DFT results

When a H interstitial in Si (charge 0, spin 1/2, about D3d symmetry, nucleus: Si with 4 Si at 2.34 to 2.36 Å, 3.55 Å from the atom with the most spin, mean of 6 alike) is calculated with r2SCAN on HSE06 geometries (remark: this charge is never the stable one; probably depends on the cell's size; rough, as it's sensitive to the k-mesh; the isotropic part lacks core polarization), the ²⁹Si isotropic hyperfine coupling constant is -10.1 MHz and the anisotropic ²⁹Si hyperfine constant b (A∥ = a + 2b) is 0.64 MHz.
We ran PBEsol on HSE06 geometries on a pair made of Al on the Si site and a H interstitial in 4H-SiC (4H polytype, charge -1, spin 1/2, on the quasi-cubic site of Si, about Cs symmetry, nucleus: Si with 4 C at 1.88 to 1.89 Å, 3.98 Å from the atom with the most spin) (remark: this charge is never the stable one; the isotropic part lacks core polarization) and found that its ²⁹Si isotropic hyperfine coupling constant is -31.9 MHz and its anisotropic ²⁹Si hyperfine constant b (A∥ = a + 2b) is -2.82 MHz.